Calculated properties

At the r²SCAN level, MnCo (Pmma) shows a lattice constant a of 3.891 Å, a lattice constant b of 2.413 Å, a lattice constant c of 4.287 Å, a density of 9.397 g/cm³, a mean distance to the nearest neighbour of 2.393 Å and a shortest distance from Co to its first shell of neighbours of 2.395 Å.
At the r²SCAN level, Cd2HgTe3 (P3m1) shows a lattice constant a of 4.643 Å, a lattice constant c of 11.35 Å, a density of 6.331 g/cm³ and a mean distance to the nearest neighbour of 2.840 Å.
According to r²SCAN, Pd2Zn3 (R-3m) has a lattice constant a of 4.196 Å, a lattice constant c of 13.81 Å, a density of 9.673 g/cm³ and a mean distance to the nearest neighbour of 2.587 Å.
At the r²SCAN level, Mg2HfZn3 (P4/mmm) shows a lattice constant a of 3.159 Å, a lattice constant c of 10.40 Å, a density of 6.773 g/cm³ and a mean distance to the nearest neighbour of 2.819 Å.